1. fluorinated β-Ga2O3(010), θ(F) = 11.6 nm⁻², reaction Ga* + 3 F* + 3 CH3OH(g) → Ga vacancy + Ga(OCH3)3(g) + 3 HF(g) at a top Ga atom (originally bonded to 3 F and 2 O), 1.37 nm² surface cell: RPBE//r2SCAN+rVV10 (remark: r2SCAN+rVV10 missed its lab check on which materials etch; the surface is metastable, as it has a lower form) energy of the overall reaction per atom removed 3.19 eV
2. HfF4(100), reaction Hf* + 4 F* + 2 HBr(g) → Hf vacancy + HfF2Br2(g) + 2 HF(g) at a top Hf atom (originally bonded to 6 F), 1.52 nm² cell: HSE06-D3(BJ)//r2SCAN+rVV10 (remark: r2SCAN+rVV10 missed its lab check on which materials etch) energy of the overall reaction per atom removed 3.44 eV
3. (10-10) surface of fluorinated wurtzite-type ZnO, 11.9 F atoms/nm², reaction Zn* + 2 F* + 2 SiCl4(g) → Zn vacancy + ZnCl2(g) + 2 SiFCl3(g) at a top Zn atom (originally bonded to 4 F and 1 O), 1.34 nm² surface cell: ωB97M-V//r2SCAN+rVV10 (remark: r2SCAN+rVV10 missed its lab check on which materials etch; the surface is metastable, as it has a lower form) energy of the overall reaction per atom removed 0.28 eV
4. amorphous-state AlOF, reaction Al* + 3 F* + Hhfac(g) → Al vacancy + AlF2(hfac)(g) + HF(g) at a top Al atom (originally bonded to 4 F and 2 O), restructured surface, 1.39 nm² supercell: rev-vdW-DF2//r2SCAN+rVV10 (remark: r2SCAN+rVV10 missed its lab check on which materials etch; one site of one small amorphous model) energy of the overall reaction per atom removed 3.87 eV